First-principles data

Calculations on atomic I_ads on the (111) face of copper (Fm-3m) (unreconstructed stepped (332) surface with 11.7 Å wide terraces separated by close-packed, {111}-microfaceted B steps, one I every 7.6 Å along the step direction) with RPBE on rescaled PBEsol geometries (remark: the same calculation in r2SCAN+rVV10 missed its lab check) yield an energetic preference for the best step site over the best terrace site (positive for accumulation at steps) of 0.23 eV, a change in step energy per unit length on moving I from the terrace to the step of -30 meV/Å, a log₁₀ of the step/terrace Boltzmann population ratio per site at 25 °C (lowest-energy site of each, dilute limit) of 3.9, a log₁₀ of the step/terrace Boltzmann population ratio per site at 200 °C (lowest-energy site of each, dilute limit) of 2.5 and a log₁₀ of the step/terrace Boltzmann population ratio per site at 400 °C (lowest-energy site of each, dilute limit) of 1.7.